DFT results

According to r²SCANh, Ca12Bi7Ge12SbO48 (R3) (NM calculation) has an enthalpy of formation of -2.19 eV per atom.
According to r²SCAN, LiCaNi2Ge2 (P-3m1) has a magnetic moment of 0.00 Bohr magnetons per atom.
According to r²SCAN+rVV10, the (103) La8Sn5Bi surface (I-4) has a surface energy σ of 1.05 J/m^2.
At the r²SCAN level, SmCoGa2 (Cmmm) (remark: 4f levels left out) shows a calculated band gap Eg of 0.00 eV.
According to r²SCAN, a dilute B solute in V12Al3C8 (P63/mcm) has an enthalpy of solution of B substituting for C of -0.69 eV, a ΔH_sol(B on C site) at saturation of 0.93 eV and a B_C defect relaxation volume ΔV_rel of 1.4 Å^3.
At the r²SCAN level, the (10-10) SrIn2P2 surface (P63/mmc) shows a work function of 3.23 eV.
According to r²SCAN+U, Sr3V5O12 (Ia-3d) has an atomic volume of 12.9 Å³ per atom.
According to HSE06, TlNdSe2 (R-3m) has a mass density of 6.76 g cm⁻³ and a ΔE vs. competing phases of -30 meV atom⁻¹.
According to r²SCAN+U, Sr15Cu8PdO24 (C2) has an enthalpy of formation of -2.23 eV per atom.
According to r²SCAN+rVV10, the (320) surface of CdGaSbSe (Pca21) has a surface energy σ of 0.50 J/m^2.
At the r²SCAN+rVV10, against HSE06's band edges level, N_i in SiTeS (P21/c) shows an acceptor level above the VBM of 1.43 eV and an ionisation energy of the defect's deepest level with respect to the closer band edge of 1.24 eV.
According to r²SCAN, the (10-14) SrCu2Ga surface (R-3m) has a surface energy σ of 0.92 J/m^2.